Within PET-OMat-S (machine-learned potential), the (101) face of tetragonal ScNi2Ge3 (space group #139) (t_film = 7.7 Å) is found to have a surface energy γ of 1.29 J/m^2. A neutral N-site vacancy (next to 1 B) in trigonal Al3BN2P2 (space group #156) (simulation box of 32 atoms) was studied in DFT-LDA, where its density of states within about 0.4 eV of the Fermi energy equals 0.148 states/eV per atom. Within DFT (PBEsol), a vanadium atom occupying a Si lattice site in chalcopyrite ZnSiAs2 (1 out of 8) is found to have a total spin moment m_s of the cell of 1 Bohr magnetons and a maximum spin magnetic moment on a single atom of 1.036 Bohr magnetons. The (110) face of orthorhombic MgY3Pd2CuAl2 (space group #38) (t_film = 7.5 Å) was studied in r2SCAN meta-GGA, where its mean nearest-neighbour distance equals 2.682 Å, its geometric slab thickness excluding atomic radii equals 6.876 Å and its minimum nearest-neighbour distance equals 2.500 Å.